When an Ir atom occupying a Si lattice site in α-quartz silicon(IV) oxide (charge +2, spin 1/2, about C2 symmetry) is calculated with HSE06, the net spin on all the Ir atoms is 0.48 electrons, the net spin on all the O atoms is 0.52 electrons and the net spin on all the Si atoms is 0.01 electrons.